ordered Zn0.5Cd0.5P2 (space group No. 22); PET-OMAD-S (machine-learned potential); energy of mixing from CdP2 and ZnP2 in the I4122 structure -1.001 meV/atom